First-principles data

hexagonal La(0001) on ZnSe2(100) / r²SCAN+rVV10 with HSE06 band edges (remark: this method failed a lab check: a barrier's change between two metals on one substrate) / Schottky barrier height for electrons: 0.44 eV / Schottky barrier height for holes: 1.21 eV
bilayer with PtS2 on top of Mo0.75W0.25S2 / r²SCAN+rVV10 with HSE06 band edges / conduction band offset (PtS2 relative to Mo0.75W0.25S2): -0.186 eV
amorphous AlGaO3 on Ge / r²SCAN (remark: a learned potential made the glass; this method failed its lab check) / gate dielectric density: 3.887 g/cm3 / high-frequency dielectric constant of the insulator: 2.937
Pnma La2TiO5(001) on Fm-3m LaN(100) / r²SCAN+rVV10 / interfacial work of separation: 1.62 J m⁻² / shortest distance across the interface: 1.96 Å / interface dipole potential: -0.03 eV
Th2N2Te(101) on Li2S(111) / r²SCAN+rVV10 / interfacial work of separation: 1.06 J m⁻² / shortest distance across the interface: 1.91 Å / interface dipole potential: -0.06 eV
Ni3B contact to InP(100) / r²SCAN / areal energy density of the interface: 0.60 J m⁻²
F-43m HfPdSn(110) on R-3m KDyS2(10-14) / r²SCAN+rVV10 / interfacial work of separation: 0.97 J m⁻² / shortest distance across the interface: 2.53 Å / interface dipole potential: 1.40 eV
F-43m BP(110) on Fm-3m SrTe(100) / r²SCAN+rVV10 / interfacial work of separation: 0.69 J m⁻² / shortest distance across the interface: 2.47 Å / interface dipole potential: 1.74 eV